First-principles data

When Hf6P2S (C2/m, No. 12) is calculated with r2SCAN, the plasma frequency ωp is 3.06 eV, the RMS Fermi velocity is 3.38 ×10⁵ m/s, the bulk resistivity × electron mean free path is 19.1 ×10⁻¹⁶ Ω m², the lowest free-carrier plasma energy is 2.76 eV, the largest intraband plasma frequency is 3.33 eV and the ρλ product along the best axis is 16.3 ×10⁻¹⁶ Ω m². We ran r2SCAN on Ca2PdZn (P21/m) and found that its plasma frequency ωp is 4.39 eV, its RMS Fermi velocity is 5.66 ×10⁵ m/s, its bulk resistivity × electron mean free path is 15.8 ×10⁻¹⁶ Ω m², its lowest free-carrier plasma energy is 3.42 eV, its largest intraband plasma frequency is 5.35 eV and its ρλ product along the best axis is 11.2 ×10⁻¹⁶ Ω m². When C2NiTm (Amm2, No. 38) is calculated with r2SCAN, the plasma frequency ωp is 3.34 eV, the RMS Fermi velocity is 4.62 ×10⁵ m/s, the bulk resistivity × electron mean free path is 21.0 ×10⁻¹⁶ Ω m², the lowest free-carrier plasma energy is 1.90 eV, the largest intraband plasma frequency is 4.83 eV and the ρλ product along the best axis is 9.96 ×10⁻¹⁶ Ω m². We ran r2SCAN+rVV10 on BiSb2Se4 (Cmcm, No. 63) and found that its plasma frequency ωp is 3.14 eV, its RMS Fermi velocity is 4.89 ×10⁵ m/s, its bulk resistivity × electron mean free path is 26.3 ×10⁻¹⁶ Ω m², its lowest free-carrier plasma energy is 2.68 eV, its largest intraband plasma frequency is 3.64 eV and its ρλ product along the best axis is 21.8 ×10⁻¹⁶ Ω m². We ran r2SCAN on ordered Hf0.5Zr0.5Fe (P4/mmm, No. 123) and found that its plasma frequency ωp is 3.94 eV, its RMS Fermi velocity is 5.19 ×10⁵ m/s, its bulk resistivity × electron mean free path is 17.2 ×10⁻¹⁶ Ω m², its lowest free-carrier plasma energy is 3.37 eV, its largest intraband plasma frequency is 4.19 eV and its ρλ product along the best axis is 15.3 ×10⁻¹⁶ Ω m². When PtRhTa2 (P4/mmm, No. 123) is calculated with r2SCAN, the plasma frequency ωp is 6.84 eV, the RMS Fermi velocity is 6.77 ×10⁵ m/s, the bulk resistivity × electron mean free path is 7.57 ×10⁻¹⁶ Ω m², the lowest free-carrier plasma energy is 6.75 eV, the largest intraband plasma frequency is 7.03 eV and the ρλ product along the best axis is 7.55 ×10⁻¹⁶ Ω m². We ran r2SCAN on In2MgSr8 (Immm, No. 71) and found that its plasma frequency ωp is 1.87 eV, its RMS Fermi velocity is 3.43 ×10⁵ m/s, its bulk resistivity × electron mean free path is 52.4 ×10⁻¹⁶ Ω m², its lowest free-carrier plasma energy is 1.73 eV, its largest intraband plasma frequency is 1.93 eV and its ρλ product along the best axis is 49.6 ×10⁻¹⁶ Ω m². We ran r2SCAN on SrAg9Sn2 (R-3m) and found that its plasma frequency ωp is 4.10 eV, its RMS Fermi velocity is 6.85 ×10⁵ m/s, its bulk resistivity × electron mean free path is 21.5 ×10⁻¹⁶ Ω m², its lowest free-carrier plasma energy is 3.90 eV, its largest intraband plasma frequency is 4.48 eV and its ρλ product along the best axis is 18.0 ×10⁻¹⁶ Ω m². When Se3Ta (Pmmn, No. 59) is calculated with r2SCAN+rVV10, the plasma frequency ωp is 3.37 eV, the RMS Fermi velocity is 5.25 ×10⁵ m/s, the bulk resistivity × electron mean free path is 24.4 ×10⁻¹⁶ Ω m², the lowest free-carrier plasma energy is 0.82 eV, the largest intraband plasma frequency is 4.43 eV and the ρλ product along the best axis is 14.4 ×10⁻¹⁶ Ω m². We ran r2SCAN+rVV10 on ordered YSb0.8P0.2 (I4/mmm, No. 139) and found that its plasma frequency ωp is 1.83 eV, its RMS Fermi velocity is 5.79 ×10⁵ m/s, its bulk resistivity × electron mean free path is 88.6 ×10⁻¹⁶ Ω m², its lowest free-carrier plasma energy is 1.80 eV, its largest intraband plasma frequency is 1.90 eV and its ρλ product along the best axis is 84.5 ×10⁻¹⁶ Ω m². When Ba2InIr3Sn4 (P-4m2, No. 115) is calculated with r2SCAN, the plasma frequency ωp is 3.67 eV, the RMS Fermi velocity is 4.31 ×10⁵ m/s, the bulk resistivity × electron mean free path is 16.9 ×10⁻¹⁶ Ω m², the lowest free-carrier plasma energy is 2.15 eV, the largest intraband plasma frequency is 4.23 eV and the ρλ product along the best axis is 13.1 ×10⁻¹⁶ Ω m². When Al7Cu5Y (Imm2, No. 44) is calculated with r2SCAN, the plasma frequency ωp is 4.65 eV, the RMS Fermi velocity is 7.27 ×10⁵ m/s, the bulk resistivity × electron mean free path is 17.6 ×10⁻¹⁶ Ω m², the lowest free-carrier plasma energy is 4.03 eV, the largest intraband plasma frequency is 5.38 eV and the ρλ product along the best axis is 13.7 ×10⁻¹⁶ Ω m².